Calculated properties

At the PET-OMat-S (machine-learned potential) level, HSY [P63/mmc] (biaxially strained by +2% in the (11-20) plane) shows an E(ε) − E(0) of 7.378 meV/atom and an average in-plane stress (σxx + σyy)/2 (tensile > 0) of 3.551 GPa.

At the PET-MAD-S 1.6 (machine-learned potential) level, fcc gold (-3% axial strain in the [001] direction) shows an E(ε) − E(0) of 2.057 meV/atom and a uniaxial stress (tension positive) of -1.094 GPa.